Simulation summary

rev-vdW-DF2 predicts that the sublimation 1/2 Mg2(C9H20NSi)4(s) → MgC18H40N2Si2(g) (C9H20NSi has SMILES C[Si](C)(C)[N-]C1CCCCC1) (molecular solid, P-1, 1 f.u. per primitive cell) (remark: this method missed its lab check on differences between like compounds; this functional's sublimation energies depend on the pseudopotentials) has a static sublimation energy (no vibrations) of 207.4 kJ/mol and a sublimation enthalpy at 298 K of 201.2 kJ/mol.

rev-vdW-DF2 gives solid W(C5H8N2)(CO)5 (C5H8N2 has SMILES Cn1[c-][n+](C)cc1) (molecular crystal, space group Cc, 4 formula units per primitive cell, hypothetical packing copied from the Cr analogue) (remark: this method missed its lab check on differences between like compounds; this functional's sublimation energies depend on the pseudopotentials) a static sublimation energy (no vibrations) of 113.7 kJ/mol, a sublimation enthalpy at 298 K of 108.4 kJ/mol, an energy to separate the crystal into unrelaxed molecules of 116.9 kJ/mol and an energy change of a free molecule on relaxing from its shape in the crystal of -3.1 kJ/mol.

r2SCAN-D4//rev-vdW-DF2 gives solid Zn(C8H14NO)2 (C8H14NO has SMILES CC([O-])=CC(C)=NC(C)C) (molecular crystal, space group Iba2, 4 formula units per primitive cell) (remark: the same calculation in rev-vdW-DF2 missed its lab check on differences between like compounds) a static sublimation energy (no vibrations) of 128.7 kJ/mol, a sublimation enthalpy at 298 K of 123.7 kJ/mol and a D4 dispersion part of the static sublimation energy of 78.0 kJ/mol.

r2SCAN-D4//rev-vdW-DF2 gives solid Rh(C12H15Si)(cod) (C12H15Si has SMILES C[Si](C)(C)[c-]1ccc2ccccc21) (molecular crystal, space group Pbca, 8 formula units per primitive cell, hypothetical packing copied from the Co analogue) (remark: the same calculation in rev-vdW-DF2 missed its lab check on differences between like compounds) a static sublimation energy (no vibrations) of 115.5 kJ/mol, a sublimation enthalpy at 298 K (estimated as the static energy minus 2RT) of 110.6 kJ/mol and a D4 dispersion part of the static sublimation energy of 84.3 kJ/mol.

PBE0-D4//rev-vdW-DF2 predicts that solid Ga(C14H23N2O2)(Me)2 (C14H23N2O2 has SMILES CC(C1=NC(C(C)C)CO1)=C1[N-]C(C(C)C)CO1) (hypothetical molecular crystal, packing as in the Al analogue, space group P212121, 8 formula units per primitive cell) (remark: the same calculation in rev-vdW-DF2 missed its lab check on differences between like compounds) has a static sublimation energy (no vibrations) of 105.3 kJ/mol, a sublimation enthalpy at 298 K (estimated as the static energy minus 2RT) of 100.4 kJ/mol and a D4 dispersion part of the static sublimation energy of 114.2 kJ/mol.

r2SCAN+rVV10//rev-vdW-DF2 predicts that solid Cr(tBu-dad)2 (crystalline molecular solid, P-1 symmetry, primitive-cell Z = 4) (remark: the same calculation in rev-vdW-DF2 missed its lab check on differences between like compounds) has a static sublimation energy (no vibrations) of 132.4 kJ/mol and a sublimation enthalpy at 298 K (estimated as the static energy minus 2RT) of 127.5 kJ/mol.

r2SCAN+rVV10//rev-vdW-DF2 predicts that solid Hf(C5H9N2)4 (C5H9N2 has SMILES CC(=N)C=C(C)[NH-]) (hypothetical molecular crystal, P21/c, primitive cell containing 8 f.u., structure prototype: the Zr analog) (remark: the same calculation in rev-vdW-DF2 missed its lab check on differences between like compounds) has a static sublimation energy (no vibrations) of 179.9 kJ/mol and a sublimation enthalpy at 298 K (estimated as the static energy minus 2RT) of 174.9 kJ/mol.

r2SCAN-D4//rev-vdW-DF2 gives solid Ho(bipy)(hfac)3 (molecular crystal, sp. gr. P21/c, Z_prim = 8, one ordered configuration of the disordered crystal) (remark: the same calculation in rev-vdW-DF2 missed its lab check on differences between like compounds) a static sublimation energy (no vibrations) of 158.6 kJ/mol, a sublimation enthalpy at 298 K (estimated as the static energy minus 2RT) of 153.7 kJ/mol and a D4 dispersion part of the static sublimation energy of 104.0 kJ/mol.

rev-vdW-DF2 predicts that Os3(CO)10ClH as a crystalline solid (crystalline molecular solid, P-1 symmetry, primitive-cell Z = 2) (remark: this method missed its lab check on differences between like compounds; this functional's sublimation energies depend on the pseudopotentials) has a static sublimation energy (no vibrations) of 103.4 kJ/mol, a sublimation enthalpy at 298 K of 98.8 kJ/mol, an energy to separate the crystal into unrelaxed molecules of 106.2 kJ/mol and an energy change of a free molecule on relaxing from its shape in the crystal of -2.8 kJ/mol.

rev-vdW-DF2 predicts that solid Zr(C15H28N3)2(NMe2)2 (C15H28N3 has SMILES CN(C)C(=NC1CCCCC1)[N-]C1CCCCC1) (crystalline molecular solid, P21/c symmetry, primitive-cell Z = 4) (remark: this method missed its lab check on differences between like compounds; this functional's sublimation energies depend on the pseudopotentials) has a static sublimation energy (no vibrations) of 192.2 kJ/mol, a sublimation enthalpy at 298 K (estimated as the static energy minus 2RT) of 187.3 kJ/mol, an energy to separate the crystal into unrelaxed molecules of 201.2 kJ/mol and an energy change of a free molecule on relaxing from its shape in the crystal of -9.0 kJ/mol.

rev-vdW-DF2 predicts that solid V(C16H22Si2) (C16H22Si2 has SMILES C[Si](C)(c1ccccc1)[Si](C)(C)c1ccccc1) (molecular crystal, space group Pnma, 4 formula units per primitive cell) (remark: this method missed its lab check on differences between like compounds; this functional's sublimation energies depend on the pseudopotentials) has a static sublimation energy (no vibrations) of 126.6 kJ/mol, a sublimation enthalpy at 298 K (estimated as the static energy minus 2RT) of 121.6 kJ/mol, an energy to separate the crystal into unrelaxed molecules of 129.2 kJ/mol and an energy change of a free molecule on relaxing from its shape in the crystal of -2.6 kJ/mol.

rev-vdW-DF2 gives solid C7H20BNSi (SMILES [BH3-][N+]1([Si](C)(C)C)CCCC1) (molecular crystal, space group P21/c, 4 formula units per primitive cell) (remark: this method missed its lab check on differences between like compounds; this functional's sublimation energies depend on the pseudopotentials) a static sublimation energy (no vibrations) of 102.8 kJ/mol, a sublimation enthalpy at 298 K of 98.0 kJ/mol, an energy to separate the crystal into unrelaxed molecules of 105.6 kJ/mol and an energy change of a free molecule on relaxing from its shape in the crystal of -2.8 kJ/mol.